{"formula": "trigonal MgHfPt2Al2 intermetallic", "sg": "P-3m1", "xc": "r2SCAN meta-GGA", "principal EFG component Vzz at the Hf site [×10²¹ V/m²]": -6.97}
{"formula": "monoclinic thallium promethium bismuth sulfide Tl3PmBi2S6", "sg": "C2/m", "xc": "HSE06 hybrid DFT", "remark": "4f levels left out", "calculated SOC-corrected band gap [eV]": 1.21, "calculated smallest direct gap including spin–orbit coupling (SOC) [eV]": 1.59}